Simulation summary

r²SCAN predicts that Hf2Nb2VC5 [R-3m, rhombohedral] has a lattice constant a of 3.185 Å and a lattice constant c of 38.44 Å. rVV10 predicts that 1T-HfTe2 has a density of states within about 0.4 eV of the Fermi level of 0.258 states/eV per atom. PET-OMat-S (machine-learned potential) gives the (001) surface of AuBiTe [P213] (3.4 Å film) a surface energy of 0.15 J/m². HSE06 gives a neutral Cu interstitial in Si4CGe3 [C2, monoclinic] (64-atom simulation cell, with respect to the elemental phases) (remark: doubtful: it includes the strain energy of another functional's geometry) a formation energy of 1.91 eV. GAM predicts that a neutral Mo vacancy in MoPd6Zn [P4/mmm] (32-atom cell, from the pure elements) (remark: doubtful: it includes the strain energy of another functional's geometry) has a formation energy of 0.71 eV. r²SCAN predicts that As incorporated on the N sublattice in NH4At [P-43m, cubic] (substitution level 1/8) has a substitution energy of 3.00 eV. HSE06 gives P incorporated on the N sublattice (site 1 of 2) in BaCuN [P-1, triclinic] (substitution level 1/12) a computed widest gap near the Fermi level of 0.714 eV and a computed gap between filled and empty levels of 0.714 eV. r²SCAN predicts that the (010) Zn5S2SeTe2 surface [Cm, monoclinic] (d_slab = 6.0 Å) has a computed band gap of 2.33 eV.